Computed values

[r²SCAN+rVV10] niobium nitride (10-10) (P-6m2) deposited on beryllium sulfide (110) (F-43m): shortest distance across the interface = 1.69 Å, potential step due to the interface dipole = 0.524 eV
[DFT-r2SCAN] dinickel silicide contact on indium arsenide (110): interfacial energy γ = 1.33 J m⁻²
[r²SCAN+rVV10] Zr5Te4 (110) (I4/m) deposited on aluminum nitride (10-10) (P63mc): shortest distance across the interface = 2.47 Å, potential step due to the interface dipole = -0.125 eV
[r²SCAN+rVV10] aluminum (110) (Fm-3m) deposited on lanthanum oxysulfide (0001) (P-3m1), coincidence cell 3: shortest distance across the interface = 1.83 Å, potential step due to the interface dipole = 1.97 eV
[r²SCAN+rVV10 with HSE06 band edges] cobalt distannide (101) (I4/mcm)/calcium metaantimonate (10-12) (P-31m) interface (remark: this method failed a lab check: a barrier's change between two metals on one substrate): Schottky barrier to the conduction band = 0.734 eV, Schottky barrier to the valence band = 4.07 eV
[r²SCAN+rVV10] zirconium trialuminide (001) (I4/mmm) deposited on beryllium telluride (100) (F-43m): shortest distance across the interface = 2.65 Å, potential step due to the interface dipole = -1.01 eV
[r²SCAN+rVV10] P-6m2 TaN(10-10) on Fm-3m MgO(100) (remark: this method failed a lab check: work of separation): work of separation = 2.31 J m⁻²
[r²SCAN+rVV10] Sc2Bi intermetallic [#129]: formation energy = -0.68 eV atom⁻¹
[HSE06 with r²SCAN's spin-orbit shift] SnS2 on WSi2N4: computed Eg(WSi2N4) = 2.73 eV, computed Eg(SnS2) = 2.46 eV
[r²SCAN+rVV10 with HSE06 band edges] bismuth oxychloride (001) (P4/nmm) on top of gold(I) iodide (001) (P42/ncm): valence band step from AuI to BiOCl = -3.08 eV, conduction band step from AuI to BiOCl = -1.82 eV
[r²SCAN+rVV10] strontium fluoride (110) (Fm-3m) deposited on antimony selenide (100) (Pnma): work of separation = 0.271 J m⁻², shortest distance across the interface = 2.80 Å, potential step due to the interface dipole = -0.545 eV
[HSE06 with spin-orbit coupling where it matters, at 300 K] PbHg3CdZn4Sn3O16 [#1], carriers: electrons: electron density-of-states effective mass (HSE06) = 0.20 m_e
[r²SCAN+rVV10] single-layer platinum ditelluride/cobalt (10-10) interface: Wad (unrelaxed) = 1.61 J m⁻², interfacial spacing = 2.13 Å, work function Φ of the contact = 4.80 eV, vacuum level change (sheet-covered minus bare surface) = -0.177 eV
[HSE06 + SOC] Si0.125Ge0.75Sn0.125/Si0.25Ge0.75 on Si0.25Ge0.75(001): conduction band step from Si0.125Ge0.75Sn0.125 to Si0.25Ge0.75 = -0.00312 eV, valence band step from Si0.25Ge0.75 to Si0.125Ge0.75Sn0.125 = 0.387 eV, computed Eg(Si0.125Ge0.75Sn0.125) = 0.540 eV, computed Eg(Si0.25Ge0.75) = 0.925 eV
[DFT-r2SCAN] Zr9O10 (zirconium oxide) [#38]: magnetic moment per atom = 0.00 μB/atom
[r²SCAN+rVV10] Cu3Al (100) (Pmmn) deposited on AlGaN2 (010) (Pmc21) [wurtzite (10-10)], coincidence cell 3: shortest distance across the interface = 1.93 Å, potential step due to the interface dipole = 0.484 eV
[r²SCAN+rVV10 with HSE06 band edges] barium stannate (110) (Pm-3m) on top of barium calcium tungstate (112) (I4/m), coincidence cell 3: valence band step from Ba2CaWO6 to BaSnO3 = 0.0879 eV, conduction band step from Ba2CaWO6 to BaSnO3 = -1.57 eV
[HSE06 with r²SCAN's spin-orbit shift] WSSe on PtTeS (remark: unreliable, as it has next to no gap): computed Eg(PtTeS) = 1.23 eV, computed Eg(WSSe) = 1.90 eV
[r²SCAN+rVV10] single-layer hafnium disulfide/magnesium (0001) interface: Wad (unrelaxed) = 0.622 J m⁻², interfacial spacing = 2.47 Å, work function Φ of the contact = 3.90 eV, vacuum level change (sheet-covered minus bare surface) = 1.14 eV
[HSE06 + SOC] In0.1875Al0.3125Ga0.5N/aluminum nitride heterostructure grown on Al0.625Ga0.375N(0001): conduction band step from In0.1875Al0.3125Ga0.5N to AlN = 1.61 eV, computed Eg(In0.1875Al0.3125Ga0.5N) = 3.09 eV, computed Eg(AlN) = 5.43 eV
[DFT-r2SCAN] Zr2Ta2NbAl15 intermetallic [#107]: cell volume per atom = 16.4 A^3/atom
[r²SCAN+rVV10 with HSE06 band edges] PdCoO2 (01-15) (R-3m)/alumina (0001) (R-3c) interface, coincidence cell 2 (remark: this method failed a lab check: a barrier's change between two metals on one substrate): Schottky barrier to the conduction band = 6.19 eV, Schottky barrier to the valence band = 2.01 eV
[DFT-r2SCAN] ZrTi2W2AlC4 [#194]: bulk elastic modulus = 239 GPa
[r²SCAN+rVV10 with HSE06 band edges] sodium bromide (110) (Fm-3m) on top of cadmium sulfide (110) (F-43m), coincidence cell 2: valence band step from CdS to NaBr = -1.08 eV, conduction band step from CdS to NaBr = 2.14 eV
[DFT-r2SCAN] YBiHf2O8 (yttrium bismuth hafnium oxide) [#3]: shear modulus G = 56 GPa, E = 145 GPa
[r²SCAN+rVV10] Pd3Te2 (010) (Cmcm) deposited on strontium titanate (100) (Pm-3m): shortest distance across the interface = 2.27 Å, potential step due to the interface dipole = 2.29 eV
[r²SCAN+rVV10] R-3m CsICl2(11-20) on P-3m1 Ge2As2Te5(0001): work of separation = 0.245 J m⁻², shortest distance across the interface = 3.88 Å, potential step due to the interface dipole = -0.0507 eV
[r²SCAN+rVV10 with HSE06 band edges] molybdenum disulfide (0001) (P63/mmc) on top of indium monoselenide (0001) (P63/mmc): valence band step from InSe to MoS2 = 0.172 eV, conduction band step from InSe to MoS2 = 0.497 eV
[r²SCAN+rVV10 with HSE06 band edges] ScPd3 (100) (Pm-3m)/barium indate (100) (Ima2) interface (remark: this method failed a lab check: a barrier's change between two metals on one substrate): Schottky barrier to the conduction band = 0.494 eV, Schottky barrier to the valence band = 1.69 eV
[r²SCAN+rVV10] chromium (110)–magnesium gallate (001) (spinel type) interface (remark: this method failed a lab check: a work of adhesion's change between two substrates): work of separation = 1.58 J m⁻², interfacial work of adhesion (bounded above by 2γ of the metal) = 1.58 J m⁻², equilibrium wetting angle θeq = 120 °
[r²SCAN+rVV10] silicon (100) (Fd-3m) deposited on boron suboxide (10-11) (R-3m): work of separation = 3.09 J m⁻², shortest distance across the interface = 1.78 Å, potential step due to the interface dipole = -1.00 eV
[r²SCAN+rVV10] boron nitride (0001) (P63/mmc) deposited on calcium telluride (100) (Fm-3m): work of separation = 0.285 J m⁻², shortest distance across the interface = 3.76 Å, potential step due to the interface dipole = -0.234 eV